Computed values

HSE predicts that TiFePt2 in I4/mmm has a compression modulus of 213 GPa.
GGA-PBEsol predicts that VRe7 in P4/mmm (on the lattice of VW7) has a compression modulus of 274 GPa.
r²SCAN+SOC predicts that ordered Ba0.5Sr0.5PtPb3 in Amm2 (on the lattice of BaSrPt2Sn6) has an average DOS within approximately ±0.2 eV of the Fermi level of 0.299 states/eV per atom.
EV93 predicts that CaLaIr4As4 in P4/mmm (+4.5% biaxial strain in the (001) plane, other dimensions held) has a theoretical bandgap of 0.0 eV.
HSEsol predicts that phosphorus trifluoride (PF3) in Ama2 has an absorption edge at α = 10 μm⁻¹ of 7.538 eV and an extinction coefficient k at 589 nm of 0.000.
HSE predicts that Pd2CuGe in Fm-3m (remark: doubtful: it includes the strain energy of another functional's geometry) has an E_f of -0.5 eV atom⁻¹.
r²SCAN+rVV10 predicts that Hf3ZrSe3Te5 in P3m1 (at 2 GPa) has an average DOS within approximately ±0.4 eV of the Fermi level of 0.208 states/eV per atom.
r²SCAN predicts that In3Al2N4Sb in R3m has an average DOS within approximately ±0.2 eV of the Fermi level of 0.093 states/eV per atom.
v2-sregTM gives Ti4NiAu3 in P4/mmm an average DOS within approximately ±0.2 eV of the Fermi level of 1.305 states/eV per atom.
r²SCAN+D3(BJ) predicts that C8H8BrNO2 in P21 (+4.5% shear strain between [100] and [010]) has an energy relative to the unstrained structure of 0.370 meV atom⁻¹ and a shear component of the stress tensor of 0.255 GPa.
DFT-LDA gives Ag3CuSe2 in R32 a volume per atom of 20 Å³ per atom.
r²SCAN-L gives ErCuGe in P63/mmc an average DOS within approximately ±0.2 eV of the Fermi level of 2.103 states/eV per atom, a degree of spin polarisation around EF of -91.69 % and a largest single-site spin moment (m_max) of 2.703 μB.